First-principles data

ordered Y2PSe0.5S0.5 in P2/m was studied in r²SCAN, where its real part of the dielectric function at 633 nm equals 1.5 and its imaginary part of the dielectric function at 633 nm equals 1.2.
Zr3Rh2PtAl3 in P-62m was studied in r²SCAN, where its average Bader volume per Zr atom equals 14.1 Å3, its average Bader volume per Rh atom equals 27.0 Å3, its average Bader volume per Pt atom equals 31.7 Å3 and its average Bader volume per Al atom equals 9.5 Å3.
Sr3GeO in Imma was studied in r2SCAN+rVV10 shifted to the HSE06 gap, where its calculated excess of the optical onset over the energy gap equals 0.06 eV, its direct absorption onset at α = 10 μm⁻¹ equals 1.30 eV, its α_dir(589 nm) equals 26 per μm and its limiting efficiency of a 0.5-micrometre-thick solar cell based on the direct absorption spectrum equals 17.9 %.
MgRh3 in Imm2 was studied in r²SCAN, where its interband imaginary permittivity ε″ at 3 eV equals 14 and its interband imaginary permittivity ε″ at 5 eV equals 5.1.